First-principles data

Task: estimate the DFT-r2SCAN result for CaGe3 (I4/mmm).
Answer: worst-axis ρ0λ 27.2 ×10⁻¹⁶ Ω m²

Task: estimate the DFT-r2SCAN result for YbNi2Si2 (I4/mmm, tetragonal).
Answer: worst-axis ρ0λ 15.1 ×10⁻¹⁶ Ω m²

Task: estimate the DFT-r2SCAN result for Nb12IrIn3 (Pmmm, orthorhombic).
Answer: worst-axis ρ0λ 21.7 ×10⁻¹⁶ Ω m²

Task: estimate the DFT-r2SCAN result for ScGa2 (I4_1/amd, tetragonal).
Answer: worst-axis ρ0λ 27.8 ×10⁻¹⁶ Ω m²